First-principles data

α-quartz SiO2(10-10) with 7.6 vicinal silanols per nm², after replacing 0.8 OH per nm² by F, surface area of 1.31 nm² per cell
functional: r2SCAN+rVV10
VBM of the upper half of the slab vs. vacuum: -8.41 eV
LUMO level of the upper half of the slab relative to vacuum: -1.62 eV

zirconium(IV) carbide (ZrC) in #225, point defect Mo(Zr)
functional: optB86b-vdW on r2SCAN geometries
remark: not checked against measurements
solution energy of Mo relative to bulk Mo and bulk Zr: 1.95 eV

a-GaZnO (Ga:Zn = 5:1), Ga atom (bonded to 4 O; 3.84 Å from the defect) at an O vacancy with one H 2.4 Å away (charge -1; as H on metal; the missing O was bonded to 2 Ga and 1 Zn; the metals nearest to the vacant site are Ga at 1.5 Å, Zn at 1.7 Å, Ga at 2.1 Å, Ga at 2.6 Å and Ga at 2.9 Å)
functional: DFT (r2SCAN)
remark: not checked against measurements; a learned potential made the glass; metals trap two of the electrons; without the cell's charged background, about 0.2 eV higher per unit of positive charge; with the core hole its sign may differ
Ga 1s binding energy shift in the initial-state approximation, relative to the Ga mean in the pristine film: -0.24 eV
initial-state Ga 1s core-level binding energy shift relative to the same atom in the defect-free structure: 0.03 eV

amorphous InGaZnO4 with 6.9 OH per nm², band of the bend of OH bonded to Ga (one mode per cell) at the reacting site after the step O-SiH2(NHtBu)* + H2O → O-SiH2(OH)* + tBuNH2 (earlier: SiH2(NHtBu)2 binds at O-H and loses NHtBu as tBuNH2), 1.2 nm² cell
functional: DFT (PBEsol)
remark: such values missed their lab check in r2SCAN+rVV10; one small patch, and a learned potential made the glass; the product may have lower forms
vibrational frequency in the harmonic approximation: 840 cm⁻¹

wurtzite AlN with Zn on 4.17% of the cation sites and O on 4.17% of the anion sites, fully relaxed, one Al₄₆Zn₂N₄₆O₂ SQS, uniform switching through the layered hexagonal (P6_3/mmc) structure
functional: r2SCAN+rVV10
½ΔP on switching, c-axis component: 133.1 μC/cm²
mean anion–cation relative displacement: 1.186 Å
anion effective charge Z_eff averaged over its displacement: -2.92 e

indium monoarsenide, bromine incorporated on the arsenic sublattice, 1×10²⁰ cm⁻³ of defects in the +2 charge state, neglecting phonon-carrier scattering
functional: HSE06 (partly with r2SCAN force constants) + T-matrix and Boltzmann transport
remark: the same calculation in r2SCAN missed its lab check on dopants that give free carriers; the defect's scattering is probably a little low
mean defect scattering rate of 0.5 THz phonons: 0.16 ns⁻¹
mean defect scattering rate of 1 THz phonons: 5.7 ns⁻¹
mean defect scattering rate of 1.5 THz phonons: 43 ns⁻¹
mean defect scattering rate of 2 THz phonons: 42 ns⁻¹

ordered Hf₀.₅Zr₀.₅O₂ in #7, Ta(Hf)–Al(Zr), polar orthorhombic phase, Hf and Zr in alternate (001) planes, charge -1, spin 1/2, about C1 symmetry, nucleus: O with 2 Zr at 2.03 to 2.17 Å and 1 Hf at 2.11 Å, 3.58 Å from the atom with the most spin
functional: r2SCAN on HSE06 geometries
remark: in a test radical the isotropic part was over 25% off the all-electron value
isotropic ¹⁷O hyperfine constant A_iso: -6.76 MHz
anisotropic ¹⁷O hyperfine coupling constant b (A∥ = a + 2b): -1.10 MHz

amorphous mixed oxide of indium, gallium and zinc in the atomic proportions 2:1:1, O atom (bonded to 3 In and 1 Ga; 2.61 Å from the defect) at an O vacancy holding one H (charge -1; as H on metal; the missing O was bonded to 3 In and 1 Zn; nearest metals In at 1.8 Å, In at 2.1 Å, Zn at 2.2 Å, In at 2.3 Å and Ga at 3.2 Å)
functional: DFT (r2SCAN)
remark: such values missed their lab check; a learned potential made the glass; it may ionize in a larger cell; metals trap two of the electrons, and in HSE06 such forms are almost never as stable as charge +1
C_Q (e²qQ/h) of ¹⁷O: -1.96 MHz
asymmetry parameter η of the electric field gradient tensor: 0.71